Simulation summary

r²SCAN predicts that interstitial O in amorphous InGaZnO4 (cooled at 3 K/ps) (charge -2, as an oxide ion, with O bonded to Zn at 2.00 Å, In at 2.09 Å, In at 2.22 Å, Zn at 2.22 Å, Ga at 2.29 Å) (remark: a learned potential made the glass) has a harmonic wavenumber of the highest localised defect vibration (host immobilised) of 552 cm-1 and a Bader charge q_Bader of that O of -1.31 e.